Compound, Symmetry, lab value, Method, Remark, Formation energy per atom [eV atom⁻¹]
InGaAlSb3, "P3m1, No. 156", -, SCAN, doubtful: it includes the strain energy of another functional's geometry, -0.15
Na2PdI6, "Fm-3m, No. 225", -, DFT (PBEsol), -, -0.74
Mg2PtCd, "P6_3/mmc, No. 194", -, DFT (PBEsol), -, -0.44
WMoO6, P4mm, -, WC, -, -2.11
Li3FeN2, "Ibam, No. 72", -, RPBE, doubtful: it includes the strain energy of another functional's geometry, -0.37
PNb2VO10, "Pm, No. 6", -, WC, doubtful: it includes the strain energy of another functional's geometry, -2.26
Hf3S5Se, "P3m1, No. 156", -, PET-OMat-S+D3(BJ) (machine-learned potential), -, -1.64
BaCaMn2Bi4, "P4mm, No. 99", -, DFT (PBEsol), not the ground state, -0.26
Cs2PbHgBr6, "P4/mmm, No. 123", -, DFT (PBE), doubtful: it includes the strain energy of another functional's geometry, -1.39
ZrVF6, Fm-3m, -, DFT (r2SCAN), -, -3.69
cubic CaTiO3, Pm-3m, CaTiO3 (Pnma): formation enthalpy = -1660.6 kJ/mol (298 K), SevenNet-0 (machine-learned potential), -, -3.12
tetragonal PbTiO3, P4mm, "formation enthalpy = -1195 kJ/mol, or -2.4765 eV/atom (298 K)", r2SCAN+rVV10, -, -2.64
MoPb2, "P6_222, No. 180", -, AM05, -, 0.67
B2 TaRu, -, -, MACE-MPA-0 (machine-learned potential), -, -0.28
LuPb2AsO6, "P4/mmm, No. 123", -, MACE-MPA-0 (machine-learned potential), -, -1.79
Fe5Co3Pt2, "P4/mmm, No. 123", -, PET-OMat-S (machine-learned potential), -, -0.09
Ni3Co3Sn2, Pmm2, -, DFT (PBE), -, -0.02
Na5LiTe6, "P-62m, No. 189", -, DFT (r2SCAN), doubtful: it includes the strain energy of another functional's geometry, -0.84
MoSeTe, "P6_3mc, No. 186", -, TPSS, doubtful: it includes the strain energy of another functional's geometry, -0.45
VO2, "P-3m1, No. 164", "VO2 (monoclinic, P21/c): formation enthalpy = -718 kJ/mol (298 K)", DFT (LDA), doubtful: it includes the strain energy of another functional's geometry, -2.51
Sb2Pb2O7, "Fd-3m, No. 227", -, DFT (PBE), -, -1.30
Li2SrTa2Se7, "I4/mmm, No. 139", -, PET-MAD-S 1.6 (machine-learned potential), -, -1.06
RuFe6, "C2/m, No. 12", -, DFT (LDA), doubtful: it includes the strain energy of another functional's geometry, 0.10
InGaS2, "P-3m1, No. 164", -, DFT (LDA), -, -0.67